Computed values

- La$_4$InTe$_3$ (space group I4/mmm), Ga$_{\mathrm{In}}$ defect, on 1 of 4 sublattice sites: r2SCAN+SOC (remark: doubtful: it includes the strain energy of another functional's geometry) substitution energy -0.1 eV
- L12 Ni3Ge (space group Pm-3m), (311) surface, 6.4 Å film: WC (remark: doubtful: it includes the strain energy of another functional's geometry) surface energy 2.6 J/m2
- In$_4$Al$_3$As$_4$Sb$_3$ (space group Cm), Sn$_{\mathrm{Al}}$ defect (next to 3 As and 1 Sb), on 1 of 9 sublattice sites: r²SCAN (remark: doubtful: the k-mesh, or the interpolation on it, may be too coarse) mean distance from the doped site to its 4 nearest neighbours 2.808 Å
- NbMoN (space group P3m1), neutral V$_{\mathrm{Nb}}$ defect, supercell size: 27 atoms: r²SCAN mean outward shift of the defect site's first shell of neighbours -0.107 Å, largest shift of a host atom 0.160 Å
- Bi2Sb2S3Se3 (space group Pmc21): SevenNet-0+D3(BJ) (machine-learned potential) (remark: without LO-TO splitting) top optical phonon 253 cm-1
- SRO (SrRuO$_3$) (space group C222$_1$), neutral V$_{\mathrm{Sr}}$ defect (5-fold site), vs. pure elements, 40 atoms/cell: SevenNet-l3i5 (machine-learned potential) defect formation energy 5.1 eV
- UCo$_3$ (space group C2/m), Ni$_{\mathrm{Co}}$ defect (site 1 of 3), on 1 of 27 sublattice sites: r2SCAN+rVV10 substitution energy -0.2 eV
- HfMoGa$_6$ (space group P4/mmm), neutral Hf$_{\mathrm{Ga}}$ defect (next to 8 Ga and 4 Hf), supercell size: 32 atoms: GGA-PBEsol density of states within about 0.4 eV of the Fermi level 0.448 states/eV per atom
- lanthanum tantalate (LaTaO$_4$) (space group I4$_1$/a), (001) facet, film thickness 5.7 Å: GGA-PBEsol mean distance to the nearest neighbour 1.952 Å, distance between the film's outermost nuclei 4.568 Å, shortest distance between two atoms 1.842 Å
- alpha-magnesium sesquicarbide(100) slab, film thickness 15.8 Å: LDA electron affinity 3.4 eV
- half-Heusler MgPdSb(110) slab, film thickness 11.1 Å: r²SCAN work function 4.4 eV
- AlSiP (space group P3m1), Ga substituting for Al (next to 3 P and 1 Si), 1 in 18: GGA-PBEsol substitution energy 0.2 eV
- ordered Cs$_{0.375}$Na$_{0.625}$Te (space group Cm): GGA-PBEsol (remark: doubtful: the cells may differ in a second way, such as a distortion that only some of them made, so their differences needn't come from the stated change) hole mass (harmonic mean over directions) 0.578 m_e
- Pd2AuBi (space group Fm-3m), (110) surface, 7.0 Å film: HSE calculated band gap 0.0 eV
- TaW$_3$S$_6$Se$_2$ (space group Pmm2), Cl$_{\mathrm{Se}}$ defect, on 1 of 4 sublattice sites: LDA density of states within about 0.4 eV of the Fermi level 0.170 states/eV per atom
- potassium hexafluoronickelate(IV) (K$_2$NiF$_6$) (space group Fm$\bar{3}$m): PBEsol+U calculated smallest direct gap 2.329 eV
- ordered Cd$_{0.1}$Hg$_{0.3}$Zn$_{0.6}$S (space group Pm): LDA hole mass (harmonic mean over directions) 0.319 m_e
- BaLa2Zn3 (space group P4/mmm), (110) surface, 8.0 Å film: r²SCAN work function 2.8 eV
- Cd7ZnSe8 (space group Cm), Br substituting for Se (site 1 of 8), 1 in 16: LDA calculated widest gap near the Fermi level 0.246 eV, calculated gap between filled and empty levels 0.000 eV
- Ti$_3$Rh$_4$In (space group C2/m): PET-OMAD-S (machine-learned potential) volume 15 Å³/atom
- In$_2$Ga$_3$AlAs$_6$ (space group Pmm2), neutral In$_{\mathrm{Al}}$ defect, vs. pure elements, 48 atoms/cell: mBEEF (remark: doubtful: it includes the strain energy of another functional's geometry) defect formation energy 0.9 eV
- TiPd2Sn (space group I4/mmm): PET-OMat-S (machine-learned potential) shear modulus (Hill average) 25.75 GPa, Young's modulus (Hill average) 72.81 GPa, elastic constant C11 194.1 GPa, elastic constant C12 89.22 GPa, elastic constant C13 136.8 GPa, elastic constant C33 155.2 GPa
- Ca$_2$Zn$_7$In (space group C222), Cd$_{\mathrm{Zn}}$ defect (site 3 of 5), on 1 of 21 sublattice sites: r²SCAN density of states within about 0.4 eV of the Fermi level 0.401 states/eV per atom
- Ru$_4$Ir$_4$Ni(001) slab (space group I4/mmm), film thickness 7.5 Å: optB88-vdW density of states within about 0.2 eV of the Fermi level 1.250 states/eV per atom